We ran ωB97X-D3(BJ) on gaseous Co(tBu-dad)⁻ (quintet, anion of: (1,4-di-tert-butyl-1,4-diazabutadiene)cobalt) (remark: a ground state's spin is unsure) and found that its center–ligand internuclear distance R(Co–N) is 1.940 Å and its nitrogen–cobalt–nitrogen angle is 86 deg. When gaseous Co(NMe2) (name: (dimethylamido)cobalt) is calculated with ωB97X-D3(BJ) (remark: a ground state's spin is unsure), the Co–N separation is 1.782 Å. When the gas-phase reaction CoCp(CO)2 + Si(NH2)4 → Co(NH2)(CO)2 + Si(NH2)3(cyclo[CHCHCHCHCH]) (second reactant: a molecular model of an amino group; surface modeled: silicon nitride) is calculated with ωB97X-D3(BJ) (remark: a ground state's spin is unsure), the r(Co–N) for the bond formed in the first product is 1.84 Å, the MBO of the newly formed Co–N bond in product 1 is 0.86 and the Co Hirshfeld charge (first product) is 0.18 e.